Simulation summary

DFT-HSE06 predicts that CaLaSe₂ [P4/mmm, tetragonal] ((001)-plane biaxial strain: +1.5%, cell clamped out of plane) has a density of states within about 0.2 eV of the Fermi level of 0.265 states/eV per atom, a mean Fermi velocity of 8.610 10⁵ m/s, an energy relative to the unstrained cell of 6.302 meV/atom and a mean in-plane stress, positive in tension of 2.358 GPa.